First-principles data

Within ωB97M-V/SMD//B3LYP-D4, the intermediate in the aqueous cleavage of the W-O bond of WO2(OH)-OWO2OH (a cluster model of WO3) by HO2⁻ (keeping its O-O bond) (3 further explicit waters, etchant at 1 mol/L, a path on which the metal first binds the new group; at this point: with the bond whole and a new group other than water on the metal) is found to have a WBI of the W–O bond to the leaving group of 0.71, an IAO partial charge of the central W of 2.06 e and an IAO charge on the leaving O of -0.84 e.